We ran MACE-MPA-0 (machine-learned potential) on ordered Sn$_{0.625}$Si$_{0.375}$ (#115) and found that its E$_{form}$ is 0.12 eV/atom.

We ran HSE06 on Hg$_{3}$Pt$_{3}$Sc$_{2}$Zr (#38) and found that its electronic density of states near the Fermi level (within about 0.2 eV) is 0.563 states/eV per atom.

We ran HSE12 on C$_{6}$H$_{8}$I$_{4}$Hg$_{2}$N$_{2}$ (#2) and found that its calculated direct gap E$_{g}$,dir is 3.670 eV.

When CeSb$_{5}$ (#12) is calculated with PBEsol, the E$_{form}$ is -0.28 eV/atom.